DFT results

Q: What does r2SCAN meta-GGA give for an added carbon atom in amorphous Ti35Si22N43 (in one cell, at the highest saddle of the easiest endless path, with nearby atoms Si 1.87, Ti 1.97, Ti 1.98 Å away) (remark: a learned potential made the glass)?
A: The Bader charge on C is -1.99 e, the approx. partial volume V_C is 4.9 Å^3, the change in the cell's magnetic moment on adding C is 0.64 μB and the largest displacement of any host atom (here N) is 1.33 angstrom.

Task: estimate the HSE06 ΔSCF on r2SCAN+rVV10 geometries result for a surface Zn atom (bonded to 2 O and 2 F, and to O of the adsorbate; 2.6 Å below the adsorbate-free surface's top heavy atom) beside reacted hexafluoroacetylacetone (enol) (split into C5HF6O2 (on Zn) and H (on O)) on fluorinated w-ZnO(10-10), 11.9 F nm⁻² (adsorbed at a surface density of 0.75 × 10¹⁴ per cm²) (remark: its lab check passed, but had no case like this; the surface is metastable, as it has a lower form; other products may be lower).
Answer: E_B(Zn 2p3/2) − E_B(substrate Zn 2p3/2) 0.80 eV